Calculated properties

V_O–F complex near the m-HfO2(001)/a-SiO2 interface, in the amorphous SiO2, 2.0 Å away from interface 1 | TASK (remark: one site in one model; one charge is only metastable; the passivant doesn't stay bonded at the defect; the same calculation in HSE06 missed its lab check) | thermodynamic transition level ε(+1/0) referenced to the valence band maximum of monoclinic HfO2: 5.61 eV